DFT results

[r2SCAN+rVV10] clean Ru(0001), reaction C4H7O2* → C4H7O* + O* at a full inhibitor layer of butanoic acid (bound by nPrCOOH → C4H7O2* + ½ H2; 6.3 per nm²), 1.57 nm² cell: C-O distance at the transition state (a bond that the reaction breaks) = 1.75 Å, lower bound on the transition state's imaginary frequency = 408 cm-1, zero-point correction to the activation barrier = -0.09 eV
[PBE0-D3(BJ) on r2SCAN+rVV10 geometries] densified amorphous SiO2 network, one Ar atom, at one cell's bottleneck, in a ring of 8 Si and 8 O atoms, centred 1.71 Å from the nearest atom of the undisturbed glass, closest contact Ar to O 2.52 Å (remark: not checked against measurements; the glass is a bond-switching model): barrier to permeation (highest point of the easiest path through the glass, relative to the free gas) = 2.09 eV, barrier to diffusion (highest point of the easiest path through the glass, relative to the lowest site) = 2.16 eV